SCAN predicts that NbMoN2 in P-6m2, no. 187 ([0001]–[1-100] shear strain: +6.75%) has a DOS near EF (about ±0.2 eV) of 0.397 states/eV per atom.
MS2 predicts that hexagonal hafnium diboride (pressurized to 8 GPa) has a DOS near EF (about ±0.2 eV) of 0.095 states/eV per atom.
RPBE predicts that AgCuIn in P3m1, no. 156 has a DOS near EF (about ±0.2 eV) of 0.281 states/eV per atom.
revPBE predicts that CuInPCl in P-6m2 has a DOS near EF (about ±0.2 eV) of 0.563 states/eV per atom and an average Fermi velocity of 4.402 10⁵ m/s.
PBE+D3(BJ) gives NbMoSe2S2 in P3m1 (-0.5% uniaxial strain along [1-100]) a DOS near EF (about ±0.2 eV) of 0.468 states/eV per atom, a strain energy of 0.322 meV per atom and a uniaxial tensile stress (negative in compression) of -0.830 GPa.
DFT (PBE) gives LiPd in P-6m2, no. 187 (+3% biaxial (10-10) strain at constant perpendicular cell length) a DOS near EF (about ±0.2 eV) of 0.340 states/eV per atom, an average Fermi velocity of 7.108 10⁵ m/s, a strain energy of 12.20 meV per atom and an average of the two in-plane principal stresses (tension taken as positive) of 4.516 GPa.
DFT (PBE) predicts that BaSrCoNiO5 in Pmmm, no. 47 has a DOS near EF (about ±0.2 eV) of 0.812 states/eV per atom, a spin polarisation in the vicinity of the Fermi level of -87.48 % and a largest atomic spin magnetic moment of 2.356 μ_B.
DFT (r2SCAN) predicts that Fe4CoPt3 in I4/mmm, no. 139 (under biaxial strain of +2.4% in the (001) plane) has a DOS near EF (about ±0.2 eV) of 0.817 states/eV per atom, a spin polarisation in the vicinity of the Fermi level of -70.53 % and a largest atomic spin magnetic moment of 3.238 μ_B.
DFT (PBE) predicts that MnP-type PdSi in Pnma (at 1.5 GPa) has a DOS near EF (about ±0.2 eV) of 0.236 states/eV per atom.
DFT (PBEsol) gives titanium monosilicide in Cmmm, no. 65 a DOS near EF (about ±0.2 eV) of 0.539 states/eV per atom and an average Fermi velocity of 4.411 10⁵ m/s.
revPBE gives cupric selenide in Fm-3m, no. 225 a DOS near EF (about ±0.2 eV) of 0.501 states/eV per atom and an average Fermi velocity of 8.417 10⁵ m/s.
DFT (PBEsol) gives LuYOsMg in F-43m, no. 216 (under uniaxial strain of +1.6% in the [110] direction) a DOS near EF (about ±0.2 eV) of 0.592 states/eV per atom, an average Fermi velocity of 4.612 10⁵ m/s, a strain energy of 1.367 meV per atom and a uniaxial tensile stress (negative in compression) of 1.393 GPa.
PBEsol+SOC gives vanadium trialuminide in I4/mmm, no. 139 (at the lattice parameters of TaAl3) a DOS near EF (about ±0.2 eV) of 0.234 states/eV per atom and an average Fermi velocity of 2.044 10⁵ m/s.
DFT (PBEsol) predicts that Mo3Fe3AlGe in Pm, no. 6 (+2.4% biaxial (010) strain at constant perpendicular cell length) has a DOS near EF (about ±0.2 eV) of 0.742 states/eV per atom, a spin polarisation in the vicinity of the Fermi level of -6.47 % and a largest atomic spin magnetic moment of 2.285 μ_B.
DFT (r2SCAN) predicts that Hf3Ti2N5 in R-3m, no. 166 has a DOS near EF (about ±0.2 eV) of 0.346 states/eV per atom.
DFT (LDA) predicts that LiSn2Si4 in Amm2, no. 38 (remark: doubtful) has a DOS near EF (about ±0.2 eV) of 0.401 states/eV per atom.
DFT (r2SCAN) gives NiAgCu2 in P2 (+4.5% biaxial strain in the (001) plane) a DOS near EF (about ±0.2 eV) of 0.507 states/eV per atom.
DFT (LDA) gives CoFePt2Ni4 in Pmmm, no. 47 (+1.6% biaxial (001) strain at constant perpendicular cell length) a DOS near EF (about ±0.2 eV) of 1.353 states/eV per atom, a spin polarisation in the vicinity of the Fermi level of -62.76 %, a largest atomic spin magnetic moment of 2.776 μ_B, a strain energy of 9.443 meV per atom and an average of the two in-plane principal stresses (tension taken as positive) of 8.145 GPa.
r2SCAN+rVV10 predicts that InScAsI in P-6m2, no. 187 (pressurized to 3 GPa) has a DOS near EF (about ±0.2 eV) of 0.487 states/eV per atom.
LAK gives NiAs-type molybdenum mononitride in P63/mmc, no. 194 (under uniaxial strain of -3% in the [1-100] direction) a DOS near EF (about ±0.2 eV) of 0.468 states/eV per atom and an average Fermi velocity of 6.982 10⁵ m/s.
DFT (PBEsol) predicts that TaRu3 in Pm-3m, no. 221 has a DOS near EF (about ±0.2 eV) of 1.096 states/eV per atom and an average Fermi velocity of 4.896 10⁵ m/s.
rev-vdW-DF2 predicts that SrCuGaP2 in I-4m2 (on the lattice of BaCuGaP2) (remark: doubtful) has a DOS near EF (about ±0.2 eV) of 0.061 states/eV per atom.
LAK predicts that KAs2 in Fd-3m (remark: doubtful) has a DOS near EF (about ±0.2 eV) of 0.769 states/eV per atom.
DFT (PBEsol) predicts that C15 Laves phase BaPt2 has a DOS near EF (about ±0.2 eV) of 0.545 states/eV per atom, a G_Hill of 49.39 GPa, an E_VRH of 130.9 GPa, a C11 of 181.0 GPa, a C12 of 96.93 GPa and a C44 of 55.00 GPa.